Calculated properties

Formula, Space group, Case, Theory, Remark, Result
Ga6AuCa, "P4/mmm, #123", "Au-site Cd, 1 in 4", LDA, doubtful: it includes the strain energy of another functional's geometry, substitution energy E_sub 1.24 eV
ordered Ga0.75Al0.25Se, "P3m1, #156", -, LC-ωPBE, -, calculated largest spacing between adjacent energy levels near the Fermi level 6.119 eV; calculated energy of the lowest unoccupied state relative to the highest occupied state 6.119 eV
Be2Ru, P63/mmc, "neutral Be vacancy (site 1 of 2), 36-atom cell, Be-rich", LDA, doubtful: it includes the strain energy of another functional's geometry, E_form 2.06 eV
SnAg2CaS4(100), "I-42m, #121", 15.3 Å film, optB88-vdW, -, ionization energy 5.83 eV
Nb3Ni, Pm-3n, "neutral Nb-on-Ni antisite, 32-atom cell", r2SCAN, -, density of electronic states g(E) within roughly 0.4 eV on either side of the Fermi level 1.014 states/eV per atom
Ge6SSe4Te, "P3m1, #156", "neutral S-on-Se antisite defect (site 4 of 4), 36-atom cell, from the pure elements", HSE06, -, E_form 0.11 eV
Pb3SSeTe, "P3m1, #156", "neutral Pb-on-Te antisite defect (site 1 of 2), 36-atom cell, from the pure elements", LDA, doubtful: it includes the strain energy of another functional's geometry, E_form 2.29 eV
InAg4Au(11-20), "P3m1, #156", 7.4 Å film, LDA, -, E_vac − E_F 4.48 eV